Computed values

When half-Heusler TiPtGe [F-43m] (+1.6% biaxial strain in the (001) plane, other dimensions held) is calculated with PBE+SOC, the hole mass (harmonic mean over directions) is 0.661 m_e.